Q: What does r2SCAN+rVV10 give for CuC3N3H4Cl (P-1)?
A: The elastic constant (C45) is 1.9 GPa, the elastic constant (C46) is -3.1 GPa and the elastic constant (C56) is 3.8 GPa.

Q: What does r2SCAN+U give for the zinc vanadium oxide ZnV3O7 (Pnma)?
A: The elastic constant (C11) is 107 GPa, the elastic constant (C12) is 55.1 GPa, the elastic constant (C13) is 38.4 GPa, the elastic constant (C22) is 246 GPa, the elastic constant (C23) is 35.8 GPa and the elastic constant (C33) is 154 GPa.

Q: What does r2SCAN+U give for NiS3O9 (Cc)?
A: The elastic constant (C46) is -1.3 GPa.

Task: estimate the DFT-r2SCAN result for Sc4GeTeSe2 (P2/m).
Answer: elastic constant (C46) 17.3 GPa

Task: estimate the r2SCAN+U result for MnP2O6 (C2/c).
Answer: elastic constant (C46) -8.2 GPa

Q: What does DFT-r2SCAN give for BaSi6 (Cmcm)?
A: The elastic constant (C44) is 52.0 GPa, the elastic constant (C55) is 65.4 GPa and the elastic constant (C66) is 47.2 GPa.

Task: estimate the r2SCAN+rVV10 result for Sr(OH)2·H2O (Pmc21).
Answer: elastic constant (C11) 124 GPa, elastic constant (C12) 38.8 GPa, elastic constant (C13) 40.6 GPa, elastic constant (C22) 74.2 GPa, elastic constant (C23) 37.1 GPa and elastic constant (C33) 66.9 GPa

Task: estimate the DFT-r2SCAN result for the calcium tin oxide Ca2SnO4 (Imma).
Answer: elastic constant (C44) 56.4 GPa, elastic constant (C55) 57.3 GPa and elastic constant (C66) 19.4 GPa

Q: What does DFT-r2SCAN give for HfCuGe (Pnma)?
A: The elastic constant (C44) is 102 GPa, the elastic constant (C55) is 75.8 GPa and the elastic constant (C66) is 92.0 GPa.

Q: What does DFT-r2SCAN give for SrCu3Se3 (R-3)?
A: The elastic constant (C11) is 94.4 GPa, the elastic constant (C12) is 42.1 GPa, the elastic constant (C13) is 31.8 GPa, the elastic constant (C33) is 86.4 GPa, the elastic constant (C44) is 16.0 GPa and the elastic constant (C14) is 0.6 GPa.

Q: What does DFT-r2SCAN give for Cs2Sb4O11 (C2/m)?
A: The elastic constant (C11) is 148 GPa, the elastic constant (C12) is 53.3 GPa, the elastic constant (C13) is 56.9 GPa, the elastic constant (C22) is 175 GPa, the elastic constant (C23) is 51.2 GPa and the elastic constant (C33) is 172 GPa.

Task: estimate the DFT-r2SCAN result for the thulium cobalt germanide Tm2CoGe2 (C2/m).
Answer: elastic constant (C11) 185 GPa, elastic constant (C12) 57.5 GPa, elastic constant (C13) 48.1 GPa, elastic constant (C22) 192 GPa, elastic constant (C23) 69.9 GPa and elastic constant (C33) 178 GPa

Q: What does DFT-r2SCAN give for V2CoRh6 intermetallic (Fmmm)?
A: The elastic constant (C11) is 337 GPa, the elastic constant (C12) is 199 GPa, the elastic constant (C13) is 207 GPa, the elastic constant (C22) is 372 GPa, the elastic constant (C23) is 185 GPa and the elastic constant (C33) is 342 GPa.

Q: What does r2SCAN+rVV10 give for C16H24Cl4CuN2 (C2)?
A: The elastic constant (C44) is 7.8 GPa, the elastic constant (C55) is 5.9 GPa, the elastic constant (C66) is 4.2 GPa, the elastic constant (C15) is -1.0 GPa, the elastic constant (C25) is 2.4 GPa and the elastic constant (C35) is 1.4 GPa.

Q: What does DFT-r2SCAN give for the bismuth ruthenium oxide Bi6RuO12 (P-1)?
A: The elastic constant (C11) is 133 GPa, the elastic constant (C12) is 51.9 GPa, the elastic constant (C13) is 52.3 GPa, the elastic constant (C22) is 127 GPa, the elastic constant (C23) is 62.3 GPa and the elastic constant (C33) is 146 GPa.

Q: What does r2SCAN+U give for IrNiSbO6 (P42nm)?
A: The elastic constant (C11) is 269 GPa, the elastic constant (C12) is 186 GPa, the elastic constant (C13) is 152 GPa, the elastic constant (C33) is 449 GPa, the elastic constant (C44) is 111 GPa and the elastic constant (C66) is 197 GPa.

Task: estimate the DFT-r2SCAN result for ordered LaGe0.25Si0.75 (Cm).
Answer: elastic constant (C46) -0.7 GPa

Task: estimate the r2SCAN+U result for the barium titanium oxide BaTi8O16 (I-4).
Answer: elastic constant (C16) -18.7 GPa

Q: What does r2SCAN+rVV10 give for Rb3KAg2Sb2 (Pm)?
A: The elastic constant (C11) is 28.8 GPa, the elastic constant (C12) is 10.9 GPa, the elastic constant (C13) is 19.0 GPa, the elastic constant (C22) is 29.9 GPa, the elastic constant (C23) is 15.4 GPa and the elastic constant (C33) is 26.9 GPa.

Task: estimate the DFT-r2SCAN result for ScRuSn (I4/mmm).
Answer: elastic constant (C11) 187 GPa, elastic constant (C12) 60.8 GPa, elastic constant (C13) 43.8 GPa, elastic constant (C33) 170 GPa, elastic constant (C44) 21.1 GPa and elastic constant (C66) 90.9 GPa

Task: estimate the DFT-r2SCAN result for V2CP MAX phase.
Answer: elastic constant (C11) 408 GPa, elastic constant (C12) 122 GPa, elastic constant (C13) 165 GPa, elastic constant (C33) 429 GPa and elastic constant (C44) 218 GPa

Q: What does DFT-r2SCAN give for Sc3AgGa intermetallic (Cmcm)?
A: The elastic constant (C11) is 141 GPa, the elastic constant (C12) is 63.2 GPa, the elastic constant (C13) is 36.3 GPa, the elastic constant (C22) is 101 GPa, the elastic constant (C23) is 62.4 GPa and the elastic constant (C33) is 135 GPa.

Q: What does r2SCAN+U+rVV10 give for AuTiF6 (C2/m) (remark: elastically unstable)?
A: The elastic constant (C44) is 25.4 GPa, the elastic constant (C55) is 27.8 GPa, the elastic constant (C66) is 23.9 GPa, the elastic constant (C15) is 1.7 GPa, the elastic constant (C25) is -24.8 GPa and the elastic constant (C35) is 0.4 GPa.

Task: estimate the r2SCAN+rVV10 result for Nb2SiTe4 (P2/m).
Answer: elastic constant (C11) 162 GPa, elastic constant (C12) 28.4 GPa, elastic constant (C13) 14.6 GPa, elastic constant (C22) 152 GPa, elastic constant (C23) 10.4 GPa and elastic constant (C33) 35.0 GPa

Task: estimate the r2SCAN+rVV10 result for the bismuth manganese telluride Bi2MnTe4 (C2/m).
Answer: elastic constant (C44) 4.1 GPa, elastic constant (C55) 16.6 GPa, elastic constant (C66) 30.7 GPa, elastic constant (C15) -1.3 GPa, elastic constant (C25) 1.2 GPa and elastic constant (C35) 0.5 GPa

Q: What does DFT-r2SCAN give for MgHfIrGa intermetallic (F-43m)?
A: The elastic constant (C11) is 168 GPa, the elastic constant (C12) is 132 GPa and the elastic constant (C44) is 79.0 GPa.

Task: estimate the r2SCAN+rVV10 result for SbAs (R3m).
Answer: elastic constant (C11) 117 GPa, elastic constant (C12) 34.7 GPa, elastic constant (C13) 27.2 GPa, elastic constant (C33) 41.3 GPa, elastic constant (C44) 38.5 GPa and elastic constant (C14) -23.1 GPa

Task: estimate the r2SCAN+U result for the calcium iron aluminum oxide Ca8Fe5Al3O20 (P1).
Answer: elastic constant (C11) 237 GPa, elastic constant (C12) 125 GPa, elastic constant (C13) 67.5 GPa, elastic constant (C22) 241 GPa, elastic constant (C23) 98.5 GPa and elastic constant (C33) 246 GPa

Q: What does r2SCAN+U give for Ba2YWO6 (P42/m)?
A: The elastic constant (C16) is 1.4 GPa.

Q: What does DFT-r2SCAN give for LiH3As2O7 (C2/m)?
A: The elastic constant (C11) is 83.9 GPa, the elastic constant (C12) is 22.9 GPa, the elastic constant (C13) is 22.3 GPa, the elastic constant (C22) is 58.4 GPa, the elastic constant (C23) is 35.8 GPa and the elastic constant (C33) is 83.8 GPa.

Q: What does DFT-r2SCAN give for InSc4SiN2 (P-6m2)?
A: The elastic constant (C11) is 228 GPa, the elastic constant (C12) is 65.2 GPa, the elastic constant (C13) is 62.3 GPa, the elastic constant (C33) is 243 GPa and the elastic constant (C44) is 83.2 GPa.

Q: What does DFT-r2SCAN give for Hf3CP (Cmcm)?
A: The elastic constant (C44) is 86.1 GPa, the elastic constant (C55) is 138 GPa and the elastic constant (C66) is 155 GPa.